Calculated properties

Task: estimate the PBEsol result for LaAl2Ge2 (P-3m1) (+1% uniaxial strain along [0001]).
Answer: mean transverse strain ε_trans -0.370 %

Q: What does PBEsol give for Al1 B1 N2 (R3m) (uniaxial [0001] strain of -0.5%)?
A: The mean transverse strain ε_trans is 0.084 %.

Q: What does PBEsol give for wurtzite AlN (uniaxial [1-100] strain of +3%)?
A: The mean transverse strain ε_trans is -0.750 %.

Task: estimate the r²SCAN result for WC-type TaN (uniaxial [0001] strain of +1.5%).
Answer: mean transverse strain ε_trans -0.242 %

Q: What does r²SCAN give for As1 B2 N1 (P-4m2) (uniaxial [110] strain of -3%)?
A: The mean transverse strain ε_trans is 0.613 %.

Q: What does PBEsol give for Al1 B1 P2 (R3m) (uniaxial [0001] strain of +0.8%)?
A: The mean transverse strain ε_trans is -0.166 %.

Task: estimate the PBEsol result for Mg2 N2 Sr1 (P-3m1) (uniaxial [11-20] strain of -0.8%).
Answer: mean transverse strain ε_trans 0.183 %

Q: What does PBEsol give for Mg1 O2 Zn1 (P-6m2) (uniaxial [1-100] strain of -1%)?
A: The mean transverse strain ε_trans is 0.396 %.

Task: estimate the PBEsol result for Mg1 O3 Zn2 (I-4m2) (uniaxial [001] strain of +3%).
Answer: mean transverse strain ε_trans -1.246 %

Task: estimate the PBEsol result for Be1 S2 Zn1 (R3m) (uniaxial [0001] strain of +0.5%).
Answer: mean transverse strain ε_trans -0.116 %

Task: estimate the PBEsol result for Ga1 In1 N2 (R-3m) (uniaxial [0001] strain of +1%).
Answer: mean transverse strain ε_trans -0.209 %

Q: What does PBEsol give for InAlP2 (P-4m2) (-1.6% uniaxial strain along [110])?
A: The mean transverse strain ε_trans is 0.574 %.

Task: estimate the PBEsol result for ζ′-Au5Sn (uniaxial [0001] strain of +0.8%).
Answer: mean transverse strain ε_trans -0.278 %

Q: What does PBEsol give for ScInAlN3 (P3m1) (+2% uniaxial strain along [0001])?
A: The mean transverse strain ε_trans is -0.340 %.

Q: What does PBEsol give for 2H-LiNbS2 (uniaxial [0001] strain of -1%)?
A: The mean transverse strain ε_trans is 0.172 %.

Task: estimate the PBEsol result for Al1 Ga1 N2 (R-3m) (uniaxial [0001] strain of -0.8%).
Answer: mean transverse strain ε_trans 0.097 %

Task: estimate the PBEsol result for KZnAs (P63/mmc) (+1% uniaxial strain along [0001]).
Answer: mean transverse strain ε_trans -0.063 %

Task: estimate the PBEsol result for rutile SnO2 (P42/mnm) (uniaxial [001] strain of -0.5%).
Answer: mean transverse strain ε_trans 0.183 %

Q: What does PBEsol give for GaAl2P2Sb (P3m1) (+1% uniaxial strain along [0001])?
A: The mean transverse strain ε_trans is -0.201 %.

Q: What does PBEsol give for α-quartz SiO2 (P3121) (+1.2% uniaxial strain along [0001])?
A: The mean transverse strain ε_trans is -0.074 %.

Task: estimate the PBEsol result for Al1 N2 Sc1 (R3m) (uniaxial [1-100] strain of +0.5%).
Answer: mean transverse strain ε_trans -0.142 %

Task: estimate the PBEsol result for L11 PtCu (uniaxial [0001] strain of +1.5%).
Answer: mean transverse strain ε_trans -0.389 %

Task: estimate the PBEsol result for AlB2-type YB2 (uniaxial [11-20] strain of -1%).
Answer: mean transverse strain ε_trans 0.150 %

Task: estimate the PBEsol result for tetragonal PtS (uniaxial [001] strain of -1.5%).
Answer: mean transverse strain ε_trans 0.758 %

Task: estimate the PBEsol result for MgBe2N2 (P-3m1) (+1% uniaxial strain along [0001]).
Answer: mean transverse strain ε_trans -0.131 %

Q: What does PBEsol give for C2 Hf1 Si1 (P3m1) (uniaxial [1-100] strain of +3%)?
A: The mean transverse strain ε_trans is -0.952 %.

Q: What does PBEsol give for Ga1 N3 Sc2 (I4/mmm) (uniaxial [001] strain of -1.5%)?
A: The mean transverse strain ε_trans is 0.443 %.

Task: estimate the r²SCAN result for hexagonal diamond Si (P63/mmc) (+1% uniaxial strain along [11-20]).
Answer: mean transverse strain ε_trans -0.179 %

Q: What does PBEsol give for B2 P1 Sb1 (R3m) (uniaxial [0001] strain of +3%)?
A: The mean transverse strain ε_trans is -0.333 %.

Q: What does PBEsol give for 6H-SiC (P63mc) (+1.5% uniaxial strain along [0001])?
A: The mean transverse strain ε_trans is -0.132 %.